r²SCAN+rVV10 run on (010)-oriented NiSi (Pnma axes, b shortest) with 7.1 nitrogen atoms per square nanometer adsorbed on its previously bare surface, 1.13 nm² supercell (remark: a rebuilt layer, which a real surface needn't reach; from a provisional projection; the starting surface has a lower form) finished: ICOHP_avg,before of retained Ni–Si back bonds for surface Ni that ends up bonded to 1 added N = -2.05 eV, ⟨ICOHP⟩ of intact Ni–Si backbonds, after modification, surface Ni with 1 added N = -1.95 eV